Computed values

compound; symmetry; system; method; remark; result
gaseous Mg(NHMe)2; -; name: bis(methylamido)magnesium; ωB97M-V//ωB97X-D3(BJ); -; change in the cation's energy on relaxing from the neutral's geometry -0.27 eV
glassy InGaZnO4; -; O atom (neighbours Ga at 1.90 Å (which has 6 O), In at 2.03 Å (4 O), In at 2.09 Å (6 O)), sample 4, generated by quenching, no defect introduced, smeared by 1 eV, energy axis anchored to the peak position measured for ZnO; r²SCAN with a full core hole; "such values missed their lab check; a learned potential made the glass"; "onset of the O K-edge absorption (where the cross-section reaches 0.25 Mb) 531.60 eV; centroid of the O K-edge absorption (over 528 to 548 eV) 538.74 eV; peak energy of the O K-edge absorption (1st of 3 peaks) 532.9 eV; peak energy of the O K-edge absorption (2nd of 3 peaks) 535.2 eV; peak energy of the O K-edge absorption (3rd of 3 peaks) 539.8 eV"
a Si dangling bond (backed by three C) near the interface of nitrided SiO2 on the polar faces of 4H-SiC; -; 0.7 Å into the 4H-SiC from interface 1, the Si face, (0001), of 4H-SiC against nitrided SiO2, total charge 0, reaction: Si• + HF → Si-F + H; r²SCAN+rVV10 + transition-state theory with a kT/h prefactor; "one path at one site in one model; the products have a lower arrangement; not checked against measurements"; "log10 of the zero-point-corrected reverse rate per second (at 125 °C) -0.4; log10 of the zero-point-corrected reverse rate per second (at 400 °C) 5.3"
O_i at the Σ5(210)[001] STGB in L1_2 Al3Sc; -; areal solute density 0.89 atoms/nm²; DFT (PBEsol); not checked against measurements; segregation energy from the same sort of site in bulk Al3Sc (negative if bound) (most stable site) -0.69 eV
fluorosilicate glass (SiOF) with 7% F (modelled as Si36F8O68); -; one HF molecule, at one cell's bottleneck, in a ring of 7 Si and 7 O atoms, centred 2.06 Å from the nearest atom of the undisturbed glass, closest contact H to O 1.77 Å, at the transition state; r²SCAN+rVV10; the glass is a bond-switching model; "harmonic wavenumber of the guest with the glass held still (highest mode) 3730 cm-1; harmonic wavenumber of the guest with the glass held still (2nd highest mode) 640 cm-1; harmonic wavenumber of the guest with the glass held still (3rd highest mode) 500 cm-1; harmonic wavenumber of the guest with the glass held still (4th highest mode) 240 cm-1; harmonic wavenumber of the guest with the glass held still (5th highest mode) 160 cm-1"
hexagonal YCuPb; P6_3mc; r2SCAN-optimized geometry; r²SCAN + Boltzmann transport with a constant mean free path; not checked against measurements; "transverse orbital magnetoresistance Δρ/ρ (averaged over three axes, with field times mean free path at 100 T nm) 1.2 %; transverse orbital magnetoresistance Δρ/ρ (averaged over three axes, with field times mean free path at 1000 T nm) 80 %; longitudinal orbital magnetoresistance Δρ/ρ (averaged over three axes, with field times mean free path at 100 T nm) 0.20 %; longitudinal orbital magnetoresistance Δρ/ρ (averaged over three axes, with field times mean free path at 1000 T nm) 6.6 %"
reaction CH3C(CH2)CHC(CH2)CH2* + O* → CH3C(CH)CHC(CH2)CH2* + OH* on the Ru(10-15) surface; -; -; harmonic transition-state theory on optB88-vdW//rev-vdW-DF2; the same calculation in rev-vdW-DF2 missed its lab check on barriers; "log10 of the forward rate constant in s⁻¹ (200 °C, per site at unit coverages) -8.7; log10 of the forward rate constant in s⁻¹ (300 °C, per site at unit coverages) -4.9; log10 of the forward rate constant in s⁻¹ (400 °C, per site at unit coverages) -2.3; log10 of the backward rate constant in s⁻¹ (300 °C, per site at unit coverages) -0.6"
amorphous indium-gallium oxide (1:5 In:Ga); -; "Ga atom (bonded to 4 O; 2.91 Å from the defect) at an O vacancy holding one H (charge +1; as H on metal; the missing O was bonded to 1 In and 3 Ga; nearest metals Ga at 2.0 Å, In at 2.3 Å, Ga at 2.4 Å, Ga at 2.9 Å and In at 3.6 Å)"; HSE06 on r²SCAN geometries; "such values missed their lab check; a learned potential made the glass"; quadrupole coupling C_Q of ⁷¹Ga 13.5 MHz
amorphous gallium-zinc oxide (1:1 Ga:Zn); -; "H atom (of a hydroxyl; nearest O at 0.973 and 1.93 Å; its O has Zn at 1.97 Å (which has 4 O), Zn at 1.98 Å (4 O), Zn at 2.26 Å (4 O)) at interstitial H (charge -1; as a hydroxyl; nearest metals Zn at 2.5 Å, Ga at 2.6 Å, Zn at 2.6 Å, Zn at 2.6 Å and Zn at 2.6 Å)"; HSE06 on r²SCAN geometries; "such values missed their lab check, which had only other elements; a learned potential made the glass; it may ionize in a larger cell; metals trap two of the electrons, and in HSE06 such forms are almost never as stable as charge +1; includes a lasting rearrangement of the glass"; "quadrupole coupling C_Q of ²H 0.268 MHz; field-gradient asymmetry η 0.02"
C6H6 adlayer on the Si-terminated Mo5Si3 (110) facet; -; surface cell area 1.01 nm²; r²SCAN+rVV10//rev-vdW-DF2; not checked against measurements; "mean adsorption energy per adsorbate (negative if bound) (1.0 per nm²) -0.54 eV; mean adsorption energy per adsorbate (negative if bound) (2.0 per nm²) -0.58 eV; mean adsorption energy per adsorbate (negative if bound) (3.0 per nm²) -0.59 eV; mean adsorption energy per adsorbate (negative if bound) (4.0 per nm²) -0.57 eV"
surface decomposition of AlF2* to AlF* + F* on the Al termination of Al3Ta(110); -; -; RPBE//rev-vdW-DF2; this method puts whole depositions too far uphill; reaction energy (each species adsorbed separately) 0.56 eV
Cu(OH)⁺ + OH⁻ channel in the electron-impact ion-pair dissociation of gas-phase Cu(OH)2; -; -; B2GP-PLYP-D3(BJ)//ωB97X-D3(BJ); not checked against measurements; thermochemical threshold energy at 0 K 9.99 eV
an isolated pair of neutral Ar and Ru atoms; -; lowest electronic state found, the interaction energy over the bare nuclei's repulsion; scalar-relativistic r²SCAN; not checked against measurements; "screening function (0.25 Å apart) 0.185; screening function (0.3 Å apart) 0.147; screening function (0.35 Å apart) 0.119; screening function (0.4 Å apart) 0.0947; screening function (0.45 Å apart) 0.0763; screening function (0.5 Å apart) 0.0625"
perovskite-structured SrTiO3; -; (001) film coherently strained to LaNiO3, space group I4cm, pseudocubic axes with a ≤ b; DFT (PBEsol); "the same calculation in r2SCAN+rVV10 missed its lab check; the cell is polar, so this may be a frozen ferroelectric's response; r2SCAN+rVV10 missed a lab check of how strain shifts anatase's soft mode; omits the quantum motion that keeps real SrTiO3 non-polar"; "soft-mode frequency along a 100 cm-1; soft-mode frequency along b 100 cm-1; soft-mode frequency along c 148 cm-1; soft-mode share of the ionic permittivity along a 0.13; soft-mode share of the ionic permittivity along b 0.13; soft-mode share of the ionic permittivity along c 0.35"
gaseous Zr(NHMe)4; -; name: tetrakis(methylamido)zirconium; binary-encounter-Bethe (BEB) theory on Hartree-Fock orbitals with an ωB97M-V threshold; "not checked against measurements; Hartree-Fock's electronic state may differ from DFT's"; "total electron-impact ionization cross section at 70 eV 25.8 Å²; total electron-impact ionization cross section at 100 eV 25.2 Å²; total electron-impact ionization cross section at 200 eV 20.1 Å²; total electron-impact ionization cross section at 500 eV 11.9 Å²; total electron-impact ionization cross section at 1000 eV 7.20 Å²"
gas-phase reaction Sn(NMe2)4 + H2O → Sn(NMe2)3(OH) + HNMe2; -; -; ωB97M(2)//PBE0-D3(BJ); not checked against measurements; reaction enthalpy at 298 K -24.0 kJ/mol